DFT results

Compound	Space group	System	Functional	Remark	Highest optical phonon frequency at Γ [cm-1]	measured
rubidium hexafluorobismuthate (RbBiF6)	R-3	-	PBEsol	without LO-TO splitting	535	-
Mo2N3Ti	P-3m1	-	PBE	without LO-TO splitting	591	-
GeHfN2	P4/mmm	-	PBEsol	doubtful: two programs disagree under PBEsol; without LO-TO splitting	448	-
titanium dioxide (TiO2)	P3121	-	PBEsol	without LO-TO splitting	975	TiO2 (rutile, P42/mnm): highest zone-centre phonon 826 cm⁻¹ (single crystal, B2g mode)
YAlN2	R-3m	-	PBE	without LO-TO splitting	609	-
rutile NiF2	P42/mnm	-1.6% biaxial strain in the (001) plane	MACE-MPA-0 (machine-learned potential)	without LO-TO splitting	487	-
B2GaInN4	P2/m	-	PBEsol	without LO-TO splitting	1725	-
GeSi4C5	R3m	-	SevenNet-l3i5 (machine-learned potential)	without LO-TO splitting	1264	-
Ga2Al2AsSb3	R3m	-2.25% uniaxial strain along [0001]	r2SCAN	without LO-TO splitting	344	-
hcp cadmium	-	-	PBEsol	without LO-TO splitting	95	-
Ce2SnSiO8	I-4m2	-1% biaxial strain in the (110) plane	SevenNet-0 (machine-learned potential)	without LO-TO splitting	831	-
C2CoFeLu2	Pmmm	-	PBEsol	without LO-TO splitting	872	-
AlAs2Ga2Sb	P3m1	-	PBE	without LO-TO splitting	318	-
BeLa2Sb2Te	P-6m2	-	PET-OMat-S (machine-learned potential)	without LO-TO splitting	728	-
Li5OSb	F-43m	same cell size and shape as Li5BiO	PBEsol	without LO-TO splitting	803	-
θ-TaN	P-6m2	-	PBEsol	without LO-TO splitting	554	-